Calculated properties

DFT-r2SCAN predicts that interstitial O in a stack of amorphous HfO2 between TaN(001) electrodes with 4.8 more O per nm² (3.2 Å inside the electrode from interface 1, 8.0×10¹³ per cm²) (remark: one site in one model) has a nearest-neighbor distance of the O atom, to Ta of 1.99 Å and a Q_Bader(O) of -1.27 e.